Computed values

formula	symmetry	method	total magnetic moment per atom [μB/atom]
Mg3InN	Pm-3m	DFT-r2SCAN	0.0
wurtz-stannite copper zinc silicon sulfide	-	r²SCAN+rVV10	0.0